Ti2SiGe (P-6m2) was studied in DFT-PBE (remark: doubtful: it includes the strain energy of another functional's geometry), where its formation enthalpy equals -0.39 eV atom⁻¹.
Within rev-vdW-DF2, ZrSi2N4 (P21/m) (remark: doubtful: it includes the strain energy of another functional's geometry) is found to have a formation enthalpy of -1.19 eV atom⁻¹.
ordered Zn0.25Cd0.25Hg0.5S0.75Se0.25 (Pmm2) was studied in PBEsol+D3(BJ) (remark: doubtful: it includes the strain energy of another functional's geometry), where its formation enthalpy equals -0.43 eV atom⁻¹.
Within DFT-PBE, ordered Sr0.5Ca0.5TiO3 (I-42m) is found to have a formation enthalpy of -3.13 eV atom⁻¹.